compound & case & functional & remark & point-defect segregation energy from bulk NiAl (negative if exothermic) [eV] \\
\hline
diffusion of the Ni self-interstitial along the coincidence interface of NiAl(110) with O-terminated α-quartz SiO2(0001) & matched at 15:8 surface cells, rotated by 30°, SiO2 strained by 2.9% and 0.8% & r²SCAN & this method missed its lab check; an idealized interface; metastable, as the host can rebuild around the defect & -3.82 \\
diffusion of the pair of substitutional P and a vacancy on Ni sites along the Σ9 (221)[1-10] symmetric tilt grain boundary in CsCl-type NiAl & - & RPBE & not checked against measurements & -1.61 \\